Calculated properties

Calculations on GePbSi2C3Sn [Cm] with HSE06 hybrid DFT yield an energy of mixing from GeSi3C3Sn and GePb3C3Sn in the Cm structure of 65.20 meV/atom.